DFT results

We ran ωB97X-D3(BJ) on gaseous MgH(tBu)⁻ (doublet, anion of: (tert-butyl)hydridomagnesium) and found that its zero-point energy is 3.350 eV.

We ran ωB97X-D3(BJ) on gaseous RuH(CO)2 (name: dicarbonylhydridoruthenium) and found that its zero-point energy is 0.628 eV, its lowest harmonic wavenumber is 74 cm-1 and its highest harmonic wavenumber is 2189 cm-1.

When gaseous HfF4(NH3)⁻ (doublet, in loosely held pieces, anion of: amminetetrafluorohafnium) is calculated with ωB97X-D3(BJ) (remark: the ion is at best metastable), the zero-point energy is 1.172 eV.

We ran ωB97X-D3(BJ) on gaseous Ni(dmamp)2⁻ (doublet, anion of: bis(1-dimethylamino-2-methyl-2-propoxo)nickel) and found that its zero-point energy is 10.844 eV.

When gaseous GeMeBr3⁺ (doublet, cation of: tribromo(methyl)germane) is calculated with ωB97X-D3(BJ), the zero-point energy is 1.089 eV, the lowest harmonic wavenumber is 78 cm-1 and the highest harmonic wavenumber is 3194 cm-1.

When gaseous Fe(chd)(CO)2⁻ (doublet, anion of: dicarbonyl(1,3-cyclohexadiene)iron) is calculated with ωB97X-D3(BJ), the zero-point energy is 3.824 eV.

When gaseous NH⁻ (doublet, anion of: imidogen) is calculated with ωB97X-D3(BJ), the zero-point energy is 0.200 eV and the harmonic wavenumber is 3227 cm-1.

When gaseous In(SH)2⁻ (singlet, anion of: bis(sulfanyl)indium) is calculated with ωB97X-D3(BJ), the zero-point energy is 0.471 eV, the lowest harmonic wavenumber is 101 cm-1 and the highest harmonic wavenumber is 2749 cm-1.